Simulation summary

At the PBEsol on HSE06 geometries level, Mo_Si in 3C-carborundum in F4̄3m (3C polytype, charge 0, spin 1, about Td symmetry, nucleus: Si with 4 C at 1.88 to 1.89 Å, 5.34 Å from the atom with the most spin, mean of 12 alike) (remark: the isotropic part lacks core polarization) shows a ²⁹Si Fermi contact term of -1.23 MHz and an anisotropic ²⁹Si hyperfine constant b (A∥ = a + 2b) of -0.09 MHz.

At the HSE06 level, a nearest-neighbor In_Si–Crᵢ pair in c-elemental silicon (charge 0, spin 5/2, about C3v symmetry, nucleus: Si with 4 Si at 2.32 to 2.42 Å and 1 Cr at 2.50 Å, 2.5 Å from the atom with the most spin, mean of 3 alike) (remark: the isotropic part lacks core polarization) shows a ²⁹Si Fermi contact term of 8.82 MHz and an anisotropic ²⁹Si hyperfine constant b (A∥ = a + 2b) of 0.61 MHz.